Simulation summary

According to r2SCAN+rVV10, a shorted capacitor of tetragonal (P4mm) BaTiO3 (001) between TiC(001) electrodes (17 cation planes thick, ending in BaO, rock-salt TiC strained to fit the film, abrupt single-domain model) (remark: this method missed its lab check; the electrode is strained by up to 8.2%; carriers spilled into the film in r2SCAN+rVV10, so barriers and fields reflect a pinned band edge, not the interface; includes any change in the interface's bonding) has a change in the interfacial barrier EC − EF on ferroelectric switching (P away from minus toward the electrode) of -0.31 eV, a thick-film-scaled ΔΦB for electrons (P away from electrode − P toward electrode) of -0.29 eV and an eff. screening length of -0.037 Å.
According to ωB97X-D3(BJ), gaseous InMe2(OAc)⁻ (doublet, rearranged, anion of: (acetato)dimethylindium) has a stockholder (Hirshfeld) charge on In of 0.23 e and a Hirshfeld Nα − Nβ for the In atom of 0.73.